LAK on r2SCAN geometries run on amorphous mixed oxide of indium, gallium and zinc in the atomic proportions 1:2:1, Zn atom (bonded to 3 O; to 4 O without the defect; 2.33 Å from the defect) at an O vacancy (charge +2; the missing O was bonded to 2 Ga and 1 Zn; nearest metals Ga at 1.9 Å, Zn at 2.3 Å, Ga at 2.6 Å, Zn at 3.2 Å and Zn at 3.2 Å) (remark: such values missed their lab check; a learned potential made the glass) finished: C_Q (e²qQ/h) of ⁶⁷Zn = 52.6 MHz
HSE06 on r2SCAN geometries run on amorphous mixed oxide of indium, gallium and zinc in the atomic proportions 1:3:2, Zn atom (bonded to 4 O; 3.67 Å from the defect) at an O vacancy (charge +2; the missing O was bonded to 2 Ga and 1 Zn; nearest metals Ga at 1.9 Å, Zn at 2.6 Å, Ga at 2.6 Å, Ga at 3.3 Å and Zn at 3.4 Å) (remark: such values missed their lab check; a learned potential made the glass) finished: C_Q (e²qQ/h) of ⁶⁷Zn = -18.4 MHz
HSE06 on r2SCAN geometries run on amorphous In-Zn-O with In:Zn = 1:5, Zn atom (bonded to 4 O; 3.60 Å from the defect) at an O vacancy holding one H (charge +1; as H on metal; the missing O was bonded to 1 In and 3 Zn; nearest metals Zn at 2.0 Å, Zn at 2.2 Å, In at 2.6 Å, Zn at 2.7 Å and Zn at 3.2 Å) (remark: such values missed their lab check; a learned potential made the glass) finished: C_Q (e²qQ/h) of ⁶⁷Zn = 18.1 MHz
LAK on r2SCAN geometries run on amorphous Ga-Zn-O with Ga:Zn = 1:5, Zn atom (bonded to 4 O; to 5 O without the defect; 3.22 Å from the defect) at an O vacancy holding two H (charge 0; as two H on metals; the missing O was bonded to 4 Zn; nearest metals Zn at 1.6 Å, Zn at 2.1 Å, Zn at 2.1 Å, Zn at 2.7 Å and Zn at 3.5 Å) (remark: such values missed their lab check; a learned potential made the glass; includes a lasting rearrangement of the glass) finished: C_Q (e²qQ/h) of ⁶⁷Zn = -31.8 MHz
HSE06 on r2SCAN geometries run on amorphous Ga-Zn oxide (Ga:Zn = 2:1), Zn atom (bonded to 4 O; 3.84 Å from the defect) at interstitial H (charge -1; as H on metal; nearest metals Ga at 1.5 Å, Ga at 2.6 Å, Ga at 2.8 Å, Ga at 3.1 Å and Zn at 3.1 Å) (remark: such values missed their lab check; a learned potential made the glass; usually not the lowest form at this charge; includes a lasting rearrangement of the glass) finished: C_Q (e²qQ/h) of ⁶⁷Zn = 22.3 MHz
r2SCAN run on amorphous In-Zn-O with In:Zn = 1:2, Zn atom (bonded to 4 O; 2.80 Å from the defect) at an O vacancy (charge +2; the missing O was bonded to 2 In and 2 Zn; nearest metals Zn at 2.1 Å, Zn at 2.3 Å, In at 2.4 Å, In at 2.4 Å and Zn at 2.8 Å) (remark: such values missed their lab check; a learned potential made the glass; includes a lasting rearrangement of the glass) finished: C_Q (e²qQ/h) of ⁶⁷Zn = 33.7 MHz, EFG tensor asymmetry = 0.53
LAK on r2SCAN geometries run on amorphous mixed oxide of indium, gallium and zinc in the atomic proportions 2:3:1, Zn atom (bonded to 5 O; 3.50 Å from the defect) at interstitial H (charge -1; as H on metal; nearest metals Ga at 1.6 Å, Ga at 2.3 Å, Ga at 2.5 Å, Ga at 2.7 Å and Ga at 3.0 Å) (remark: such values missed their lab check; a learned potential made the glass; usually not the lowest form at this charge) finished: C_Q (e²qQ/h) of ⁶⁷Zn = -24.3 MHz
LAK on r2SCAN geometries run on amorphous mixed oxide of indium, gallium and zinc in the atomic proportions 2:1:3, Zn atom (bonded to 4 O; to 5 O without the defect; 3.74 Å from the defect) at interstitial H (charge -1; as H on metal; nearest metals Zn at 1.6 Å, Zn at 1.7 Å, Ga at 2.5 Å, Zn at 2.5 Å and Ga at 3.0 Å) (remark: such values missed their lab check; a learned potential made the glass; usually not the lowest form at this charge) finished: C_Q (e²qQ/h) of ⁶⁷Zn = 18.3 MHz
LAK on r2SCAN geometries run on amorphous mixed oxide of indium, gallium and zinc in the atomic proportions 1:1:2, Zn atom (bonded to 4 O at 1.89 to 2.08 Å), pristine, quenched model 8 (remark: such values missed their lab check; a learned potential made the glass) finished: C_Q (e²qQ/h) of ⁶⁷Zn = 21.3 MHz
LAK on r2SCAN geometries run on amorphous In-Zn-O with In:Zn = 2:1, Zn atom (bonded to 5 O at 1.99 to 2.24 Å), pristine, quenched model 7 (remark: such values missed their lab check; a learned potential made the glass) finished: C_Q (e²qQ/h) of ⁶⁷Zn = 11.7 MHz
r2SCAN with semicore states run on amorphous In-Ga-Zn oxide (In:Ga:Zn = 1:4:1), Zn atom (bonded to 4 O at 1.90 to 2.19 Å), defect-free, quenched sample 7 (remark: such values missed their lab check; a learned potential made the glass) finished: C_Q (e²qQ/h) of ⁶⁷Zn = 39.0 MHz
HSE06 on r2SCAN geometries run on amorphous InGaZnO4 generated with a cooling rate of 270 K/ps, Zn atom (neighbours O at 1.93, 2.01 and 2.02 Å; H at 1.65 Å; nearest metal Zn at 2.98 Å; 1.65 Å from the defect) at an O vacancy with one H 4.0 Å away (charge +1; as H on metal; the missing O was bonded to 1 In and 2 Zn; the metals nearest to the vacant site are Zn at 1.8 Å, In at 2.2 Å, Zn at 2.3 Å, In at 2.8 Å and Ga at 3.1 Å) (remark: such values missed their lab check; a learned potential made the glass; includes a lasting rearrangement of the glass) finished: C_Q (e²qQ/h) of ⁶⁷Zn = -14.0 MHz, EFG tensor asymmetry = 0.71
LAK on r2SCAN geometries run on amorphous mixed oxide of indium, gallium and zinc in the atomic proportions 1:3:6, Zn atom (bonded to 4 O at 1.95 to 2.02 Å), pristine, quenched model 5 (remark: such values missed their lab check; a learned potential made the glass) finished: C_Q (e²qQ/h) of ⁶⁷Zn = 19.9 MHz
LAK on r2SCAN geometries run on amorphous Ga-Zn oxide (Ga:Zn = 1:1), Zn atom (bonded to 4 O; to 5 O without the defect; 2.85 Å from the defect) at an O vacancy (charge +2; the missing O was bonded to 1 Ga and 3 Zn; nearest metals Ga at 2.2 Å, Zn at 2.7 Å, Zn at 2.8 Å, Zn at 2.8 Å and Zn at 3.1 Å) (remark: such values missed their lab check; a learned potential made the glass; includes a lasting rearrangement of the glass) finished: C_Q (e²qQ/h) of ⁶⁷Zn = -27.2 MHz
LAK on r2SCAN geometries run on amorphous In-Zn-O with In:Zn = 1:1, Zn atom (bonded to 4 O; 2.70 Å from the defect) at interstitial H (charge -1; as H on metal; nearest metals Zn at 1.6 Å, In at 2.0 Å, In at 2.7 Å, Zn at 2.7 Å and Zn at 2.8 Å) (remark: such values missed their lab check; a learned potential made the glass; usually not the lowest form at this charge; includes a lasting rearrangement of the glass) finished: C_Q (e²qQ/h) of ⁶⁷Zn = 33.5 MHz
r2SCAN run on amorphous In-Zn-O with In:Zn = 5:1, Zn atom (bonded to 4 O; 2.97 Å from the defect) at an O vacancy holding two H (charge 0; as two H on metals; the missing O was bonded to 2 In and 1 Zn; nearest metals Zn at 2.0 Å, In at 2.2 Å, In at 2.5 Å, Zn at 2.7 Å and In at 3.5 Å) (remark: such values missed their lab check; a learned potential made the glass; includes a lasting rearrangement of the glass) finished: C_Q (e²qQ/h) of ⁶⁷Zn = -20.5 MHz, EFG tensor asymmetry = 0.89
r2SCAN run on amorphous mixed oxide of indium, gallium and zinc in the atomic proportions 5:1:6, Zn atom (bonded to 4 O; 3.77 Å from the defect) at an O vacancy holding one H (charge -1; as H on metal; the missing O was bonded to 2 In and 1 Ga; nearest metals Ga at 1.6 Å, In at 1.7 Å, In at 2.4 Å, Zn at 3.3 Å and Zn at 3.7 Å) (remark: such values missed their lab check; a learned potential made the glass; it may ionize in a larger cell; metals trap two of the electrons, and in HSE06 such forms are almost never as stable as charge +1) finished: C_Q (e²qQ/h) of ⁶⁷Zn = 20.8 MHz, EFG tensor asymmetry = 0.46
HSE06 on r2SCAN geometries run on amorphous Ga-Zn-O with Ga:Zn = 1:2, Zn atom (bonded to 4 O; 3.27 Å from the defect) at interstitial H (charge -1; as H on metal; nearest metals Ga at 1.6 Å, Ga at 2.4 Å, Zn at 3.0 Å, Zn at 3.2 Å and Zn at 3.3 Å) (remark: such values missed their lab check; a learned potential made the glass; usually not the lowest form at this charge; includes a lasting rearrangement of the glass; the sign means little, as η is near 1) finished: C_Q (e²qQ/h) of ⁶⁷Zn = -18.8 MHz
HSE06 on r2SCAN geometries run on amorphous In-Zn oxide (In:Zn = 1:3), Zn atom (bonded to 4 O; 2.41 Å from the defect) at an O vacancy (charge +2; the missing O was bonded to 2 In and 2 Zn; nearest metals Zn at 2.3 Å, Zn at 2.4 Å, In at 2.5 Å, In at 2.6 Å and Zn at 2.9 Å) (remark: such values missed their lab check; a learned potential made the glass) finished: C_Q (e²qQ/h) of ⁶⁷Zn = 36.9 MHz
HSE06 on r2SCAN geometries run on amorphous mixed oxide of indium, gallium and zinc in the atomic proportions 1:1:4, Zn atom (bonded to 4 O; 4.00 Å from the defect) at an O vacancy with one H 2.1 Å away (charge -1; as H on metal; the missing O was bonded to 1 Ga and 2 Zn; the metals nearest to the vacant site are Ga at 1.5 Å, Zn at 1.6 Å, Zn at 1.9 Å, Ga at 3.3 Å and Zn at 3.4 Å) (remark: such values missed their lab check; a learned potential made the glass; it may ionize in a larger cell; metals trap two of the electrons, and in HSE06 such forms are almost never as stable as charge +1) finished: C_Q (e²qQ/h) of ⁶⁷Zn = 13.9 MHz
HSE06 on r2SCAN geometries run on amorphous mixed oxide of indium, gallium and zinc in the atomic proportions 3:1:2, Zn atom (bonded to 5 O; 3.62 Å from the defect) at interstitial H (charge -1; as a hydroxyl; nearest metals Ga at 2.4 Å, Ga at 2.5 Å, In at 2.6 Å, In at 2.7 Å and Zn at 3.2 Å) (remark: such values missed their lab check; a learned potential made the glass; it may ionize in a larger cell; metals trap two of the electrons, and in HSE06 such forms are almost never as stable as charge +1) finished: C_Q (e²qQ/h) of ⁶⁷Zn = 9.0 MHz
HSE06 on r2SCAN geometries run on amorphous mixed oxide of indium, gallium and zinc in the atomic proportions 3:1:1, Zn atom (bonded to 4 O; 2.37 Å from the defect) at interstitial H (charge -1; as a hydroxyl; nearest metals Zn at 2.4 Å, In at 2.6 Å, Ga at 2.6 Å, In at 2.7 Å and In at 2.9 Å) (remark: such values missed their lab check; a learned potential made the glass; metals trap two of the electrons, and in HSE06 such forms are almost never as stable as charge +1; includes a lasting rearrangement of the glass) finished: C_Q (e²qQ/h) of ⁶⁷Zn = 33.1 MHz
HSE06 on r2SCAN geometries run on amorphous mixed oxide of indium, gallium and zinc in the atomic proportions 10:1:1, Zn atom (neighbours O at 1.96, 2.04, 2.08, 2.22 and 2.26 Å; nearest metal In at 2.99 Å; 1.74 Å from the defect) at an O vacancy (charge +2; the missing O was bonded to 2 In and 1 Zn; nearest metals Zn at 1.7 Å, In at 2.5 Å, In at 2.6 Å, In at 3.4 Å and In at 3.5 Å) (remark: such values missed their lab check; a learned potential made the glass) finished: C_Q (e²qQ/h) of ⁶⁷Zn = 22.2 MHz, EFG tensor asymmetry = 0.77